Computed values

We ran r2SCAN on CoRh2Al8 (space group Immm) and found that its imaginary dielectric function ε$_2$ (interband only) at 3 eV is 20 and its imaginary dielectric function ε$_2$ (interband only) at 5 eV is 11.
We ran r2SCAN on CaAu2Sn (space group Fm-3m) and found that its volume-normalized absorption cross section of a small nanosphere in water (400–700 nm) is 25 μm²/μm³ and its volume-normalized absorption cross section of a small nanosphere in water (700–1350 nm) is 2.0 μm²/μm³.
We ran r2SCAN on LiInAs (space group No. 164) and found that its formation energy is -0.57 eV/atom.
We ran r2SCAN+U on CuMgPtO$_4$ (space group No. 74) and found that its absolute local spin moment on Cu including SOC is 0.65 μ_B.
We ran r2SCAN on NaSc2F7 (space group Cmmm) and found that its shortest Sc–F bond length is 2.01 Å and its shortest Na–F bond length is 2.77 Å.
We ran r2SCAN on Y$_4$SeS$_3$ (space group No. 221) and found that its ω$_p$ is 6.50 eV, its rms band velocity at the Fermi level is 8.72 ×10⁵ m/s and its ρ$_0$ × λ is 10.6 ×10⁻¹⁶ Ω m².
We ran r2SCAN on Sc$_5$RhZn$_4$ (space group No. 123) and found that its imaginary dielectric function ε$_2$ (interband only) at 0.5 eV is 14, its imaginary dielectric function ε$_2$ (interband only) at 0.75 eV is 8.7, its imaginary dielectric function ε$_2$ (interband only) at 1 eV is 8.2, its imaginary dielectric function ε$_2$ (interband only) at 1.25 eV is 15, its imaginary dielectric function ε$_2$ (interband only) at 1.5 eV is 19 and its imaginary dielectric function ε$_2$ (interband only) at 2 eV is 14.
We ran r2SCAN+rVV10 on hexagonal P4O10 (space group R3c) and found that its shortest P–O bond length is 1.44 Å.
When SrCaFeNbO6 (space group F-43m) is calculated with HSE06, the theoretical electronic band gap is 3.52 eV.
When CuHg$_2$GaTe$_4$ (space group No. 121) is calculated with r2SCAN + SOC, the r²SCAN energy gap with spin-orbit interaction is 0.00 eV.
When La$_2$Ru$_2$Sn$_2$N (space group No. 12) is calculated with r2SCAN, the imaginary dielectric function ε$_2$ (interband only) at 3 eV is 13 and the imaginary dielectric function ε$_2$ (interband only) at 5 eV is 8.2.
We ran r2SCAN on La2PdAl (space group P4/mmm) and found that its unscreened Drude plasma energy is 3.57 eV, its minimum principal-axis bare plasma energy ħω_p,min is 3.51 eV, its lowest plasmon energy is 11.43 eV, its plasmonic FOM (−Re ε/Im ε) at 633 nm is 0.30, its percentage of solar radiation absorbed by an opaque slab is 41 % and its luminous transmittance T$_{lum}$ for a 10 nm thin film is 25 %.
We ran r2SCAN on Mn$_3$Fe (space group No. 71) and found that its average QTAIM atomic volume of Mn is 12.4 Å3 and its average QTAIM atomic volume of Fe is 13.3 Å3.
When Na$_2$LiAlAs$_2$ (space group No. 64) is calculated with r2SCAN, the absolute value of the nuclear quadrupole coupling constant of aluminum is 0.602 MHz and the highest-frequency Al NQR line is 0.178 MHz.
When Cu3(SeO3)2Cl2 (space group P-1) is calculated with r2SCAN+U, the formation energy is -0.85 eV/atom.
We ran r2SCAN on Ca5AuIn4 (space group P4/mmm) and found that its DOS at E$_F$ with SOC is 0.43 per eV per atom.
When Ca$_2$Ag$_3$Zn$_2$ (space group No. 12) is calculated with r2SCAN, the ω$_p$ is 4.98 eV, the rms band velocity at the Fermi level is 7.07 ×10⁵ m/s, the ρ$_0$ × λ is 14.8 ×10⁻¹⁶ Ω m², the minimum plasma frequency is 3.86 eV, the highest plasma frequency ω$_p$ in any direction is 5.46 eV and the ρλ along the most favorable axis is 12.8 ×10⁻¹⁶ Ω m².
When NaCePo2 (space group No. 166) is calculated with HSE06, the theoretical electronic band gap is 1.81 eV.
When Cs3RbAu2H6 (space group P-3m1) is calculated with r2SCAN+rVV10, the theoretical electronic band gap is 2.18 eV.
We ran r2SCAN on Na$_8$HfP$_4$ (space group No. 227) and found that its shortest Hf–P bond length is 2.50 Å, its shortest Na–Hf bond length is 2.94 Å and its shortest Na–P bond length is 2.94 Å.
We ran r2SCAN+rVV10 on Ba$_2$BiUS$_6$ (space group No. 12) and found that its electron effective mass is 2.10 m0.
When Zr$_5$Mn$_4$Fe (space group No. 123) is calculated with r2SCAN, the mean net atomic charge of Zr from Bader analysis is 0.96 e, the mean net atomic charge of Mn from Bader analysis is -0.88 e and the mean net atomic charge of Fe from Bader analysis is -1.29 e.
When FeNiGe (space group No. 11) is calculated with r2SCAN, the DOS at the Fermi level is 0.41 per eV per atom.
We ran r2SCAN+U on Ra$_2$VF$_6$ (space group No. 14) and found that its formation energy is -3.70 eV/atom.